Simulation summary

Calculations on the (10-10) face of ZnPtSr (P-62m, #189) (t_film = 6.3 Å) with TASK yield a work function Φ of 1.66 eV.